Calculated properties

formula & space group & system & method & 3rd-order/2nd-order force ratio in percent for thermal displacements with classical statistics & percentage contribution of four-phonon processes to the scattering of heat-carrying phonons & tunnelling contribution as a percentage of thermal conductivity \\
\hline
VCu$_3$Te$_3$S & No. 160 & absolute temperature 600 K & r2SCAN & 27 & 18 & 2 \\
Pt$_3$CaO$_6$ & No. 65 & absolute temperature 300 K & r2SCAN & 13 & 5 & 0.00 \\